According to r²SCAN, MgLa2Al (space group Fm-3m) has a heat of formation of -0.3 eV per atom.
According to HISS, the (010) surface of Lu2S2Te (space group Immm) (10.4 Å film) has a conduction band minimum below the vacuum level of 3.2 eV.